First-principles data

HSEsol predicts that Mn3CoSn8 (space group P422, no. 89) has a calculated E_gap of 0.00 eV.
DD-r²SCANH gives Mg2GeO4 (space group Fd-3m, no. 227) (+2% isotropic strain within the (001) plane) a calculated E_gap of 6.83 eV. As measured, Mg2GeO4 (spinel, Fd-3m) has an optical gap of 5.1 eV (film, spectroscopic ellipsometry).
HSE06 gives SrCa2PbSe4 (space group P2/m, no. 10) a calculated E_gap of 2.85 eV.
r²SCAN+rVV10 gives Cu2CdSnSSe3 (space group Cm, no. 8) (ε_[010] = +3%, uniaxial) (remark: doubtful: the gap is so narrow that the bands may be crossed or inverted) a calculated E_gap of 0.03 eV.
HSE06 predicts that SrBaSSe (space group R3m) has a calculated E_gap of 3.03 eV.
OFR2 gives rock-salt HfC (space group Fm-3m, no. 225) a calculated E_gap of 0.00 eV.
DD-PBE0 gives HgPSeS2 (space group C2/m) a calculated E_gap of 1.36 eV.
AM05 predicts that SrSn2S3 (space group I4/mmm, no. 139) (in the CaSn2S3 lattice) (remark: doubtful: the gap is so narrow that the bands may be crossed or inverted) has a calculated E_gap of 0.03 eV.